When monoclinic InTaF₈ (P2₁/c) is calculated with r²SCAN+rVV10, the volumetric mass density is 5.29 g/cm³, the formation energy ΔEcp relative to the most competing phases is 21 meV per atom and the energy of cohesion is 5.02 eV/atom. We ran r2SCAN on Y2Cu5Bi (Pmm2) and found that its volumetric mass density is 7.77 g/cm³, its formation energy ΔEcp relative to the most competing phases is 39 meV per atom, its energy of cohesion is 4.14 eV/atom and its N(EF) is 0.38 per eV per atom. We ran r²SCAN+U on orthorhombic NiPd₂O₃ (Pmna) and found that its volumetric mass density is 7.35 g/cm³ and its formation energy ΔEcp relative to the most competing phases is 69 meV per atom. When orthorhombic Fr₂Te (Pnma) is calculated with r²SCAN+rVV10, the volumetric mass density is 6.11 g/cm³ and the formation energy ΔEcp relative to the most competing phases is -159 meV per atom. When trigonal V₂AlAs₃ (P3m1) is calculated with r²SCAN+rVV10, the volumetric mass density is 5.24 g/cm³, the energy of cohesion is 4.27 eV/atom and the N(EF) is 0.432 per eV per atom. When rhombohedral ferric bromide (R-3c) is calculated with r²SCAN+U+rVV10, the volumetric mass density is 4.82 g/cm³ and the formation energy ΔEcp relative to the most competing phases is 85 meV per atom. Experiment gives FeBr3 (hexagonal, R-3) a density of 4.5 g/cm³. We ran r²SCAN+U on tetragonal SrLaFe₂HO₅ (P4/mmm) and found that its volumetric mass density is 5.92 g/cm³ and its formation energy ΔEcp relative to the most competing phases is 101 meV per atom. When BiCu4O3 (C2) (no spin) is calculated with r²SCAN+rVV10, the volumetric mass density is 8.00 g/cm³, the energy of cohesion is 4.12 eV/atom and the N(EF) is 0.055 per eV per atom. When PO (P-3m1) is calculated with r²SCAN+rVV10, the volumetric mass density is 2.30 g/cm³, the formation energy ΔEcp relative to the most competing phases is 621 meV per atom and the energy of cohesion is 4.09 eV/atom. When Mo4B (Cmcm) is calculated with r2SCAN, the volumetric mass density is 9.68 g/cm³, the formation energy ΔEcp relative to the most competing phases is 19 meV per atom, the energy of cohesion is 5.93 eV/atom and the N(EF) is 0.56 per eV per atom. We ran r2SCAN on tetragonal zinc germanium dinitride (P-4m2) and found that its volumetric mass density is 6.11 g/cm³ and its energy of cohesion is 4.02 eV/atom. We ran r2SCAN on tetragonal Ca₂NiH₆ (I4/mmm) and found that its volumetric mass density is 2.93 g/cm³, its formation energy ΔEcp relative to the most competing phases is -25 meV per atom, its energy of cohesion is 3.09 eV/atom and its N(EF) is 0.00 per eV per atom.